How well do first-principles methods describe Ta3Pb (Pm-3n)?

### Band gap
| source | value | notes |
|---|---|---|
| r2SCAN meta-GGA | 0.00 eV | calculated |
| revPBE | 0.00 eV | calculated |
| WC | 0.00 eV | calculated |
| r2SCAN+rVV10 | 0.00 eV | calculated |
| GGA-PBEsol | 0.00 eV | calculated |
| experiment | 0 eV | a metal, no gap |